DFT-HSE06 run on ordered Zn0.5Hg0.5Se (space group Cm, #8), -1% axial strain in the [001] direction finished: theoretical band gap = 0.95 eV